Calculated properties

crystal & space group & system & method & remark & result \\
\hline
gas-phase reaction Ta(iPr)F4 → TaHF4 + propene & - & - & r2SCAN-D4//PBE0-D3(BJ) & not checked against measurements & ΔrH(298 K) 133.8 kJ/mol \\
unsupported 5-cation-layer ZrO2 (101) slab cleaved from the tetragonal P42/nmc phase & - & indexed on a 3.6 × 3.6 × 5.2 Å cell, with 1 HCl taken up on each face per 45 Å² cell & one-shot HSE06 on r2SCAN+rVV10 orbitals and geometries & not checked against measurements; sensitive to the arrangement of H; the k-mesh can miss a band edge & electron affinity E_vac − E_C (bulk E_C, avg. of both faces) 3.06 eV \\
clean molybdenum (110) surface & - & reaction Ti(NMe2)4 → C8H23N4Ti* + H* (by C-H scission; Ti(NMe2)4 = tetrakis(dimethylamido)titanium), 1.12 nm² cell & RPBE//r2SCAN+rVV10 & not checked against measurements & reaction energy with the products still adsorbed and the surface annealed, referenced to the separated reactants -0.70 eV \\
amorphous Si2N2O & - & one H2O molecule & transition-state theory on r2SCAN+rVV10 & not checked against measurements; a learned potential made the glass; for the intact gas, which may also react with the glass; uncertain by an order of magnitude or more; a real film may be far more permeable; in some cells the gas reacts beyond the saddle & dilute-gas permeability at 200 °C (log10 of the value in mol/(m s Pa), median of 5 cells) -46.1; dilute-gas permeability at 400 °C (log10 of the value in mol/(m s Pa), median of 5 cells) -37.3; dilute-gas permeability at 900 °C (log10 of the value in mol/(m s Pa), median of 5 cells) -28.3 \\
aluminum antimonide & F-43m, #216 & 1/6[11-2](111) slip, in the glide set, with 10×10²⁰ free holes per cm³ & LDA on r2SCAN geometries & not checked against measurements & unstable stacking energy, atoms relaxed only perpendicular to the fault plane 853 mJ/m²; GSFE at full slip (normal relaxation only) 18.1 mJ/m² \\
hydrogenated amorphous silicon carbonitride (SiCN:H) with 39% H (modelled as Si36N22C28H54) & - & reaction Si-N + HF → Si-F + H-N of one molecule with one Si-N bond, lowest found in a search over such bonds & r2SCAN+rVV10 & this method missed its lab check on reaction energies; the glass is a bond-switching model & ΔE_rxn (vs. free molecule + empty glass, negative = favourable) -2.25 eV \\
methylated amorphous SiO2 (a model of SiOCH), with 2.8 Si-CH3 and 1.4 OH per nm² & - & reaction O-H* + Ru(acac)2(CO)2 → O-Ru(acac)(CO)2* + Hacac (Ru(acac)2(CO)2 = bis(acetylacetonato)dicarbonylruthenium) at a full inhibitor layer of bis(dimethylamino)dimethylsilane (bound by SiMe2(NMe2)2 + H* → SiC4H12N* + C2H7N; 0.7 per nm²), 1.45 nm² cell, gas at 10 Pa & transition-state theory on HSE06-D3(BJ)//r2SCAN+rVV10 & not checked against measurements; from a constrained structure, not a true saddle; one patch of a glass that a learned potential made; the slab may have a lower form; with estimated vibrations & activation energy of the reaction from the adsorbed state, from the local Arrhenius slope at 250 °C 1.41 eV; log10(k/s⁻¹) from the adsorbed state at 250 °C -1.9; decadic logarithm of the reverse reaction rate constant, k in s⁻¹, at 250 °C 9.7; log10 of the probability of reaction per gas-surface collision at 250 °C -13.9 \\
layered hexagonal (held flat) Al0.83Sc0.17N with compensating vacancies on 4.17% of the cation sites and compensating vacancies on 4.17% of the N sites & - & stress-free, one quasi-random Al38Sc8N46 cell & DFT (LDA) & - & a lattice parameter 3.347 angstrom; c 4.178 angstrom \\
thermal ALD of RhAl on Al/Rh-terminated RhAl(110) from RhCp(CO)2, then Al(N(CH3)2)3, then H2 & - & doses: 10 Pa for 2 s then 100 Pa for 10 s then 100 Pa for 10 s, with 5 s purges & a mean-field microkinetic model on rev-vdW-DF2 (worse than guessing on published processes) & this model missed its lab check; the model has no sink for the precursor's carbon, so any that stays limits growth; self-limited growth, with solid C favoured & net Al atom uptake per ALD cycle at 200 °C 3.8 atoms/nm²; net Rh atom uptake per ALD cycle at 200 °C 3.8 atoms/nm² \\
amorphous phase of In-Ga-Zn-O with 1:1:4 cation stoichiometry & - & Zn atom (bonded to 4 O at 1.92 to 2.09 Å), defect-free, quenched sample 1 & r2SCAN with semicore states & such values missed their lab check; a learned potential made the glass & ⁶⁷Zn quadrupole coupling C_Q (eQV_zz/h) 20.8 MHz \\
amorphous phase of In-Ga-Zn-O with 2:3:1 cation stoichiometry & - & Zn atom (bonded to 4 O at 1.85 to 2.10 Å), defect-free, quenched sample 1 & r2SCAN with semicore states & such values missed their lab check; a learned potential made the glass & ⁶⁷Zn quadrupole coupling C_Q (eQV_zz/h) -26.6 MHz \\
WCl5 adsorbed on Si(100)-(2×1) with one OH and one H per dimer, all OH on the same side of the row & - & coverage 0.85 per nm², intact & r2SCAN+rVV10 & - & E_def,surf 0.36 eV; adsorbate distortion energy 0.58 eV; interaction energy of the deformed adsorbate and surface -2.41 eV; nonlocal dispersion contribution to the adsorption energy -0.49 eV; ΔZPE_ads 0.02 eV; highest-frequency harmonic mode of the adsorbate 389 cm-1 \\
bare TiC(100) & - & etch step NF3(g) → F (on 1 Ti) + NF2 (on 1 Ti) (NF3 breaking its N-F bond), 1.21 nm² cell & transition-state theory on RPBE//r2SCAN+rVV10 & not checked against measurements; a structure isn't fully relaxed; the path was followed in a higher electronic state & log10 of the rate per vacant site in s⁻¹ for barrier crossing from the gas phase, 1 Torr and 250 °C -0.1; log10 of the rate per vacant site in s⁻¹ for barrier crossing from the gas phase, 1 Torr and 600 °C 1.3 \\
beta-silicon nitride & - & point defect C(i), charge -1, spin 1/2, about Cs symmetry, nucleus: N with 3 Si at 1.69 to 1.78 Å, 2.48 Å from the atom with the most spin, mean of 2 alike & PBEsol on HSE06 geometries & - & ¹⁴N Fermi contact hyperfine constant 1.22 MHz; axial part b of the ¹⁴N hyperfine interaction (A∥ = a_iso + 2b) 2.35 MHz; ¹⁴N NQCC -1.95 MHz; Voronoi atomic spin population ρ 0.041 electrons \\
reaction [Ga(H2O)6]³⁺ + C3H6NO2⁻ ⇌ [Ga(C3H7NO2)(OH)(H2O)4]²⁺ + H2O in aqueous solution & - & ligand, in any protonation state: β-alaninate & PBE0-D3(BJ)/SMD//B3LYP-D4 with 12 explicit outer waters & the same calculation in ωB97M-V/SMD missed its lab check; the method's mean absolute error on like measurements is 2.2 log units & lg K for complex formation at 25 °C 8.2 \\
CaAu5 & F-43m, #216 & r2SCAN structure & LAK + Boltzmann transport with a constant mean free path & the same calculation in r2SCAN missed its lab check & low-field Hall coefficient R_0 at T = 295 K -0.798 ×10⁻¹⁰ m³/C \\
OH-terminated amorphous Ta2O5 (4.7 OH nm⁻²) & - & H2 adsorbed on a full inhibitor layer of trimethoxy(propyl)silane (bound by Si(nPr)(OMe)3 + H* → SiC5H13O2* + CH4O; 1.6 per nm²), 1.27 nm² cell & r2SCAN+rVV10 & this method missed its lab check on layers' densities and losses; one patch of a glass that a learned potential made; the slab has a lower form & energy of molecular adsorption, with negative values meaning bound -0.06 eV \\
wurtzite GaN & P63mc & interstitial W, net spin 2 μB at charge +2 and 1 μB at charge +1, in a metastable form at charge +1 & DD-r2SCAN & such barriers missed their lab check, and real ones can be far lower & Marcus-theory energy barrier to electron capture, initial charge +2 0.00 eV \\
gaseous RhCp(CO)(NMe3) & - & - & PBE0-D3(BJ) & - & dipole moment 4.24 D; orbital energy of the HOMO -4.75 eV; computed ΔE_HOMO-LUMO 4.27 eV; E_ZPVE 567.4 kJ/mol; S⦵(298 K) 472 J/(mol K); strongest infrared absorption peak, harmonic wavenumber 2028 cm-1 \\
4H-SiC & P63mc & interstitial F next to interstitial O, 4H polytype, charge -1, on the C site with 4 Si at 1.88 to 1.90 Å, atom: F with 3 Si at 1.86 to 1.99 Å, 1 O at 2.21 Å and 5 C at 2.29 to 2.33 Å, part of the defect & PBEsol ΔSCF on r2SCAN geometries & such values missed their lab check, which had only other elements & F 1s XPS chemical shift vs. F on the C site (q = +1) -2.81 eV \\
OH-terminated amorphous TiO2 (4.1 OH nm⁻²) & - & tetrakis(dimethylamido)hafnium adsorbed on a full inhibitor layer of (dimethylamino)trimethylsilane (bound by SiMe3(NMe2) + H* → SiC3H9* + C2H7N; 3.4 per nm²), 1.46 nm² cell & rev-vdW-DF2//r2SCAN+rVV10 & not checked against measurements; one patch of a glass that a learned potential made & energy of molecular adsorption, with negative values meaning bound -0.57 eV \\
Cu(acac)2 adsorbed on Al-terminated θ-CuAl2(001) precovered with 5.5 CH3 per nm² & - & 1.83 nm² cell, acac: acetylacetonate & rev-vdW-DF2 & a bond is so stretched that an adsorbate may be little more than its pieces; the layer rearranges into a higher form than its reference, and a lower one may exist & change in surface work function after adsorption -0.81 eV; harmonic ν_max of the adsorbate 3095 cm-1 \\
the aqueous conversion of [WO2F2(H2O)2] (distorted octahedral, singlet) to [WOF2(OH)2(H2O)] (octahedral, singlet) & - & balanced by liquid water & LC-ωPBE-D3(BJ)/SMD//B3LYP-D4 with no outer waters & not checked against measurements & ΔG°(25 °C) 2.3 kJ/mol \\
the reaction CH3C* → CH3* + C* on Ni(111) & - & - & harmonic transition-state theory on RPBE//rev-vdW-DF2 & - & log10 of the forward rate constant in s⁻¹ at 200 °C -8.9; log10 of the forward rate constant in s⁻¹ at 300 °C -5.0; log10 of the forward rate constant in s⁻¹ at 400 °C -2.3; log10 of the reverse rate constant in s⁻¹ at 300 °C, per site at unit coverages 6.2 \\